First-principles data

When ScZrNi4Ga2 (P-6m2, No. 187) is calculated with r²SCAN, the ΔHf is -0.59 eV/atom.

We ran SOGGA on SrLaLiSSe2 (Cmcm) (remark: doubtful: it includes the strain energy of another functional's geometry) and found that its ΔHf is -1.81 eV/atom.

When Mo4CoP (I422, No. 97) is calculated with r²SCAN, the ΔHf is -0.21 eV/atom.

We ran r²SCAN on Sc2TlO4F (C2/m, No. 12) and found that its ΔHf is -2.78 eV/atom.

When In3Au6BiSb2 (P1, No. 1) is calculated with r²SCAN, the ΔHf is -0.12 eV/atom.

We ran r2SCAN+SOC on Zr4RhGa (I422, No. 97) and found that its ΔHf is -0.56 eV/atom.

We ran optB86b-vdW on ZrPtS4 (Cm) and found that its ΔHf is -0.87 eV/atom.

We ran SevenNet-0 (machine-learned potential) on Ba2ScBiO6 (R-3, No. 148) and found that its ΔHf is -2.47 eV/atom.

We ran MACE-MPA-0 (machine-learned potential) on IrGe2 (Fm-3m, No. 225) and found that its ΔHf is -0.25 eV/atom.

We ran LDA on MgYPdAg (F-43m) and found that its ΔHf is -0.56 eV/atom.

When Ta4Ge3Sn (Pm, No. 6) is calculated with r²SCAN, the ΔHf is 0.20 eV/atom.

We ran LDA on Ni5SiP (P4/mmm, No. 123) and found that its ΔHf is -0.57 eV/atom.

We ran GGA-PBEsol on InSnI2Br (Cm, No. 8) and found that its ΔHf is -0.70 eV/atom.

When Mg4Cu4As3P (I4mm) is calculated with rMS-RPBEl, the ΔHf is -0.39 eV/atom.

Experimentally, NiSn (phase not stated) has a formation enthalpy of -0.325 eV/atom (298 K). When NiSn (Cmcm, No. 63) is calculated with SevenNet-l3i5 (machine-learned potential), the ΔHf is -0.19 eV/atom.

We ran GGA-PBEsol on Zn2InNO2 (Cmc21, No. 36) and found that its ΔHf is -0.95 eV/atom.

When Al2SSe2 (Cc, No. 9) is calculated with GGA-PBEsol, the ΔHf is -0.89 eV/atom.

When Hf2Pt2AlSb (I-42d, No. 122) is calculated with r²SCAN, the ΔHf is -1.12 eV/atom.

When MnCuP4 (P2/m) is calculated with GGA-PBEsol, the ΔHf is -0.33 eV/atom.

When Ba3B2Hf3O12 (P-62m, No. 189) is calculated with LDA (remark: doubtful: it includes the strain energy of another functional's geometry), the ΔHf is -3.62 eV/atom.

We ran BEEF-vdW on SrCaBi3 (C2/c, No. 15) and found that its ΔHf is -0.62 eV/atom.

We ran r²SCAN on HfZr4TaN6 (P3m1, No. 156) and found that its ΔHf is -1.77 eV/atom.

We ran GGA-PBEsol on Ti6Ga2O (Fm-3m) and found that its ΔHf is -0.95 eV/atom.

When Cd3HgZn3Se7 (R3m, No. 160) is calculated with r²SCAN, the ΔHf is -0.70 eV/atom.

When In4Al2N5As (P3m1) is calculated with r²SCAN, the ΔHf is -0.35 eV/atom.

Measurements on AlAsO4 (P3121) find a formation enthalpy of -1431.1 kJ/mol (298.15 K). We ran r2SCAN+D3(BJ) on AlAsO4 (I41/amd) and found that its ΔHf is -1.99 eV/atom.

We ran r²SCAN on YPO2F2 (P-4m2, No. 115) and found that its ΔHf is -2.50 eV/atom.

When HgZnS2 (Pmn21, No. 31) is calculated with PET-OMAD-S (machine-learned potential), the ΔHf is -0.50 eV/atom.

When YScIn2N4 (Cmmm) is calculated with MACE-MPA-0 (machine-learned potential), the ΔHf is -0.76 eV/atom.

When Ti4RuPd (P4/mmm, No. 123) is calculated with PET-MAD-S 1.6 (machine-learned potential), the ΔHf is -0.53 eV/atom.

We ran r2SCAN+D3(BJ) on SrBaMgPAs (Cmc21, No. 36) and found that its ΔHf is -1.24 eV/atom.

When MgHfO3 (Cmcm, No. 63) is calculated with GGA-PBEsol, the ΔHf is -3.06 eV/atom.